Calculated properties

## Mo (Im-3m), Cu-B pair (Cu on Mo's site and interstitial B), 108-site supercell, 2.05 Å apart, sharing 2 host neighbours, B beside 4 Mo
r2SCAN results
shortest B-Mo distance: 1.99 Å